Computed values

bixbyite dysprosium oxide, Au at an interstitial site (Au_i)
functional: r2SCAN
remark: this charge state isn't settled
d_min(Au–O), q = -2: 2.49 Å

tetragonal barium titanate in No. 99, Au replacing Ba (Au_Ba)
functional: r2SCAN
remark: the perfect host is probably unstable at 0 K
d_min(Au–O), q = +1: 2.00 Å
magnitude of the Au displacement from its lattice site for defect charge +1: 1.42 Å
d_min(Au–O), q = -1: 2.59 Å
magnitude of the Au displacement from its lattice site for defect charge -1: 0.28 Å